Calculated properties

According to DFT (r2SCAN), an H atom (of a hydroxyl; nearest O at 0.988 and 1.72 Å; its O has Ga at 1.92 Å (which has 5 O), Ga at 1.94 Å (4 O)) at an O vacancy holding two H (charge +2; as one H on metal and a hydroxyl; the missing O was bonded to 3 Ga; nearest metals Ga at 1.9 Å, Ga at 2.0 Å, Ga at 2.1 Å, Zn at 3.0 Å and Ga at 3.1 Å) in amorphous gallium zinc oxide with an atomic Ga:Zn ratio of 5:1 (remark: such values missed their lab check, which had only other elements; a learned potential made the glass) has a quadrupole coupling C_Q of ²H of 0.220 MHz and a field-gradient asymmetry η of 0.11.
According to DFT (r2SCAN), an H atom (of a hydroxyl; nearest O at 0.986 and 1.72 Å; its O has In at 2.17 Å (which has 6 O), In at 2.27 Å (5 O), Zn at 2.34 Å (5 O)) at interstitial H (charge -1; as a hydroxyl; nearest metals Ga at 2.4 Å, In at 2.6 Å, In at 2.7 Å, In at 2.7 Å and In at 3.2 Å) in amorphous indium gallium zinc oxide with an atomic ratio of In:Ga:Zn = 10:1:1 (remark: such values missed their lab check, which had only other elements; a learned potential made the glass; metals trap two of the electrons, and in HSE06 such forms are almost never as stable as charge +1; includes a lasting rearrangement of the glass) has a quadrupole coupling C_Q of ²H of 0.221 MHz and a field-gradient asymmetry η of 0.02.
At the LAK on r²SCAN geometries level, an H atom (of a hydroxyl; nearest O at 1.022 and 1.50 Å; its O has Ga at 2.00 Å (which has 5 O), In at 2.14 Å (6 O)) at interstitial H (charge -1; as a hydroxyl; nearest metals In at 2.3 Å, Ga at 2.5 Å, Ga at 2.6 Å, Ga at 2.7 Å and Zn at 3.0 Å) in amorphous indium gallium zinc oxide with an atomic ratio of In:Ga:Zn = 2:3:1 (remark: such values missed their lab check, which had only other elements; a learned potential made the glass; metals trap two of the electrons, and in HSE06 such forms are almost never as stable as charge +1; includes a lasting rearrangement of the glass) shows a quadrupole coupling C_Q of ²H of 0.138 MHz and a field-gradient asymmetry η of 0.14.
At the HSE06 on r²SCAN geometries level, an H atom (neighbours Zn at 1.65 Å (which has 4 O), Zn at 1.82 Å (4 O); nearest O at 2.68 and 2.72 Å) at interstitial H (charge -1; as H on metal; nearest metals Zn at 1.7 Å, Zn at 1.8 Å, Ga at 3.0 Å, Ga at 3.1 Å and Ga at 3.1 Å) in amorphous gallium zinc oxide with an atomic Ga:Zn ratio of 1:1 (remark: such values missed their lab check, which had only other elements; a learned potential made the glass; usually not the lowest form at this charge) shows a quadrupole coupling C_Q of ²H of 0.069 MHz and a field-gradient asymmetry η of 0.11.
At the LAK on r²SCAN geometries level, an H atom (of a hydroxyl; nearest O at 0.983 and 2.09 Å; its O has Ga at 1.94 Å (which has 4 O), Zn at 2.04 Å (4 O), Zn at 2.10 Å (4 O)) at interstitial H (charge -1; as a hydroxyl; nearest metals Ga at 2.3 Å, Zn at 2.4 Å, Zn at 2.6 Å, Zn at 2.7 Å and Zn at 3.0 Å) in amorphous gallium zinc oxide with an atomic Ga:Zn ratio of 1:2 (remark: such values missed their lab check, which had only other elements; a learned potential made the glass; metals trap two of the electrons, and in HSE06 such forms are almost never as stable as charge +1; includes a lasting rearrangement of the glass) shows a quadrupole coupling C_Q of ²H of 0.248 MHz and a field-gradient asymmetry η of 0.02.
At the LAK on r²SCAN geometries level, an H atom (of a hydroxyl; nearest O at 1.000 and 1.53 Å; its O has Ga at 1.90 Å (which has 5 O), Ga at 2.04 Å (6 O)) at interstitial H (charge -1; as a hydroxyl; nearest metals Ga at 2.4 Å, Ga at 2.4 Å, Ga at 2.6 Å, Ga at 2.6 Å and Ga at 2.6 Å) in amorphous Ga2O3 (a-Ga2O3) (remark: such values missed their lab check, which had only other elements; a learned potential made the glass; metals trap two of the electrons; includes a lasting rearrangement of the glass) shows a quadrupole coupling C_Q of ²H of 0.176 MHz and a field-gradient asymmetry η of 0.03.
At the DFT (r2SCAN) level, an H atom (neighbours Zn at 1.58 Å (which has 3 O), Zn at 1.81 Å (4 O), Zn at 2.16 Å (4 O); nearest O at 2.40 and 2.67 Å) at interstitial H (charge -1; as H on metal; nearest metals Zn at 1.6 Å, Zn at 1.8 Å, Zn at 2.2 Å, Zn at 3.3 Å and Zn at 3.3 Å) in amorphous indium zinc oxide with an atomic In:Zn ratio of 1:5 (remark: such values missed their lab check, which had only other elements; a learned potential made the glass; usually not the lowest form at this charge; includes a lasting rearrangement of the glass) shows a quadrupole coupling C_Q of ²H of 0.058 MHz and a field-gradient asymmetry η of 0.57.
At the HSE06 on r²SCAN geometries level, an H atom (neighbours Zn at 1.69 Å (which has 4 O), Zn at 1.91 Å (4 O), Zn at 2.00 Å (4 O); nearest O at 2.58 and 2.59 Å) at interstitial H (charge -1; as H on metal; nearest metals Zn at 1.7 Å, Zn at 1.9 Å, Zn at 2.0 Å, Zn at 3.1 Å and Zn at 3.4 Å) in amorphous In-Ga-Zn oxide (In:Ga:Zn = 1:3:6) (remark: such values missed their lab check, which had only other elements; a learned potential made the glass; usually not the lowest form at this charge; includes a lasting rearrangement of the glass) shows a quadrupole coupling C_Q of ²H of -0.040 MHz and a field-gradient asymmetry η of 0.84.